Calculations on CGaV3 (Cmcm, orthorhombic) with HSE12 yield an electronic density of states near the Fermi level (within about 0.2 eV) of 0.306 states/eV per atom.
Calculations on GaMgNi2(1 1 0) (P4/mmm, tetragonal) (t_film = 6.2 Å) with HISS+SOC (remark: doubtful: it includes the strain energy of another functional's geometry) yield a surface formation energy of 1.38 J m-2.